First-principles data

Mg2NiGa3 (Cmcm), (010) surface, 4.2 Å film by GGA-PBEsol => work function 3.97 eV
MoTa3 (C2/m), (100) slab, t_film = 4.6 Å by N12 => work function 4.29 eV